Calculations on a niobium-on-tin substitution in trigonal Sn2MnBa3O9 (P-3m1) (site fraction 1/4) with r2SCAN yield a net spin moment of the cell of 7 μB and a largest spin moment on one atom of 3.381 μB.
Calculations on a neutral Ta-on-Si antisite (site 2 of 2) in LaSi2TaO8 (I-4) (24-atom cell) with r2SCAN+rVV10 yield a net spin moment of the cell of 1 μB and a largest spin moment on one atom of 0.230 μB.
Calculations on a neutral vacancy on the arsenic sublattice (site 1 of 2) in hexagonal In3PAs2 (P6_3mc) (supercell size: 36 atoms) with LDA (remark: doubtful) yield a net spin moment of the cell of 0.331 μB and a largest spin moment on one atom of 0.060 μB.
With LDA, we obtain for a neutral K vacancy (10-fold site) in K3MnH5 (I4/mcm) (36-atom cell) (remark: not the ground state) a net spin moment of the cell of 19 μB and a largest spin moment on one atom of 4.611 μB.
With PBEsol+D3(BJ), we obtain for a gallium-on-cadmium substitution (site 2 of 2) in trigonal ZnHgCdTe3 (P3m1) (site fraction 1/8) (remark: doubtful: the moment doesn't fit the electron count, so bands are partly filled on this k-mesh) a net spin moment of the cell of 0.541 μB and a largest spin moment on one atom of 0.084 μB.
With r2SCAN, we obtain for Ge substituting for P in SrAgP (P63/mmc) (1 in 8) (remark: doubtful: the moment doesn't fit the electron count, so bands are partly filled on this k-mesh) a net spin moment of the cell of 0.548 μB and a largest spin moment on one atom of 0.088 μB.
With PBEsol, we obtain for a neutral vacancy on the selenium sublattice (site 6 of 7) in a sheet of Pt3V2S3Se7 (supercell size: 30 atoms) (remark: doubtful: it relaxed to a cell whose proportions differ from the given one's by over 8%) a net spin moment of the cell of 2.029 μB and a largest spin moment on one atom of 0.662 μB.
Calculations on neutral antisite sodium on the sulfur sublattice in trigonal disodium sulfite (P-3) (supercell size: 36 atoms) with PBEsol yield a net spin moment of the cell of 3 μB and a largest spin moment on one atom of 0.932 μB.
Calculations on a chlorine-on-sulfur substitution (site 7 of 8) in trigonal ordered Mg0.25Zn0.75S (P3m1) (site fraction 1/24) with HSE06 (remark: doubtful) yield a net spin moment of the cell of 0.500 μB and a largest spin moment on one atom of 0.009 μB.
Calculations on a neutral vacancy on the magnesium sublattice (site 2 of 3) in monoclinic Cd3Mg3S2Se4 (Cm) (supercell size: 36 atoms) with LDA (remark: doubtful: the moment doesn't fit the electron count, so bands are partly filled on this k-mesh) yield a net spin moment of the cell of 1.413 μB and a largest spin moment on one atom of 0.188 μB.
Calculations on a neutral Al vacancy (15-fold site) in Fe5Al3B2 (P4/mbm) (40-atom cell) with MS-PBEl (remark: doubtful) yield a net spin moment of the cell of 25.07 μB.
Calculations on a neutral native oxygen interstitial in rhombohedral Cr2Tl2BaO8 (R-3m) (supercell size: 26 atoms) with LDA yield a net spin moment of the cell of 2 μB and a largest spin moment on one atom of 1.146 μB.